CCSD(T)//ωB97X-D3(BJ) gives the gas-phase dissociative ionization e⁻ + SiF2(SH) → SiF2⁺ + SH + 2 e⁻ (remark: not checked against measurements) a thermochemical threshold at 0 K of 12.48 eV.